We ran DFT (PBE) on orthorhombic Ga5PSb4 in Imm2, No. 44 and found that its density ρ is 5.144 g/cm³, its average nearest-neighbor distance is 2.572 Å, its unit-cell edge length a is 4.299 Å, its lattice constant b is 21.49 Å, its unit cell dimension c is 6.057 Å and its average distance from the P site to its 4 nearest neighbors is 2.458 Å.
We ran DFT (PBE) on tetragonal HfNbO4 (hafnium niobium oxide) in P-4m2, No. 115 and found that its density ρ is 8.452 g/cm³, its average nearest-neighbor distance is 2.051 Å, its unit-cell edge length a is 3.578 Å, its unit cell dimension c is 5.147 Å and its average distance from the Nb site to its 4 nearest neighbors is 2.042 Å.